Computed values

alpha-cristobalite SiO2 (101) surface carrying 4.9 × 10¹⁴ single silanols/cm², band of the antisymmetric C-H stretch of CH3 bonded to Si (6 modes per cell) at the reacting site before the step O-SiMe3* + SiH2Cl2 → O-SiH2Cl* + SiMe3Cl (earlier: SiMe3(NMe2) binds at O-H and loses NMe2 as HNMe2), 1.6 nm² surface cell by rev-vdW-DF2 → mean length of the stretching bonds 1.103 Å
a-InGaZnO4 with 6.9 surface OH sites per nm², band of the O-H stretch of weakly hydrogen-bonded OH bonded to Ga and In (one mode per cell) at the reacting site after the step O-Si(SiCl3)Cl2* + H2O → O-Si(SiCl3)Cl(OH)* + HCl (earlier: Si2Cl6 binds at O-H and loses Cl as HCl; SiCl3 = trichlorosilyl), 1.2 nm² surface cell by r²SCAN+rVV10 (remark: one small patch, and a learned potential made the glass; the product may have lower forms) → mean length of the stretching bonds 0.967 Å, Cartesian force constant between the bond's two atoms (along the bond) 47.2 eV/Å², hydrogen-bond length from H to Cl 2.54 Å